| crystal | space group | functional | result |
|---|---|---|---|
| SrSeO3 | P21/c | r2SCAN+rVV10 | conduction-band effective mass along c 1.6 m_e; effective mass of electrons along the crystallographic b axis 2.6 m_e; electron effective mass perpendicular to the bc plane 15 m_e |
| NaHgAuSe<sub>2</sub> | Pccm, orthorhombic | r2SCAN+rVV10 | effective mass of electrons along the crystallographic b axis 0.27 m_e; conduction-band effective mass along c 0.29 m_e; electron effective mass along [100] 0.87 m_e |
| TlHgIrCl<sub>6</sub> | P312, trigonal | r2SCAN+rVV10 | in-plane electron effective mass m*<sub>ab</sub> 0.82 m_e; conduction-band effective mass along c 0.67 m_e |
| C<sub>32</sub>H<sub>24</sub>Cl<sub>2</sub>Cu<sub>2</sub>N<sub>4</sub>O<sub>6</sub> | P-1, triclinic | r2SCAN+rVV10 | electron effective mass at 4° from [10−1] 32 m_e |
| FeF<sub>4</sub> | P2<sub>1</sub>/c, monoclinic | r2SCAN+U+rVV10 | m<sub>e</sub>* at 2° from c 2.4 m_e; effective mass of electrons along the crystallographic b axis 2.8 m_e; effective electron mass at 2° to the a* axis 13 m_e |
| NaTlPaCl<sub>6</sub> | P-31c, trigonal | r2SCAN+rVV10 | in-plane electron effective mass m*<sub>ab</sub> 32 m_e |
| Zn<sub>7</sub>V<sub>3</sub>O<sub>12</sub>(SO<sub>4</sub>)(OH)<sub>3</sub> | P6<sub>3</sub>mc, hexagonal | r²SCAN | conduction-band effective mass along c 3.5 m_e |
| RbLiTiSe<sub>3</sub> | C2/c, monoclinic | r2SCAN+rVV10 | electron effective mass at 12° from [101] 0.62 m_e; electron effective mass at 11° from [10−1] 1.2 m_e |
| Hg<sub>2</sub>As<sub>3</sub>Cl | C2/c, monoclinic | r2SCAN+rVV10 | electron effective mass at 9° from [101] 0.29 m_e; effective mass of electrons along the crystallographic b axis 0.41 m_e; electron effective mass at 11° from [10−1] 0.86 m_e |
| Sr<sub>3</sub>OsN<sub>3</sub> | P6<sub>3</sub>/m, hexagonal | r²SCAN | in-plane electron effective mass m*<sub>ab</sub> 4.1 m_e; conduction-band effective mass along c 1.6 m_e |
| MgAsS<sub>3</sub> | C2/m, monoclinic | r2SCAN+rVV10 | electron effective mass along [100] 0.46 m_e; effective mass of electrons along the crystallographic b axis 0.46 m_e; m<sub>e</sub>* (⊥ ab) 5.7 m_e |
| LaZnInSe<sub>3</sub> | P2<sub>1</sub>/m, monoclinic | r2SCAN+rVV10 | electron effective mass at 24° from [101] 0.44 m_e; effective mass of electrons along the crystallographic b axis 0.49 m_e; electron effective mass at 9° from [10−1] 0.95 m_e |
| CoV<sub>5</sub>O<sub>12</sub> | P1, triclinic | r2SCAN+U | electron effective mass at 16° from the a axis 3.3 m_e; electron effective mass at 18° from [1−1−1] 8.5 m_e; electron effective mass at 17° from [01−1] 13 m_e |
| C<sub>16</sub>H<sub>40</sub>As<sub>2</sub>N<sub>2</sub>Se<sub>6</sub> | P-1, triclinic | r2SCAN+rVV10 | electron effective mass at 6° from the a axis 1.2 m_e; effective electron mass at 13° to the b* axis 13 m_e |
| MnTiO<sub>3</sub> | Cmcm, orthorhombic | r2SCAN+U | conduction-band effective mass along c 1.3 m_e; electron effective mass along [100] 1.3 m_e |
| Ba3Np2PuO9 | C2/m | r²SCAN | conduction-band effective mass along c 40 m_e |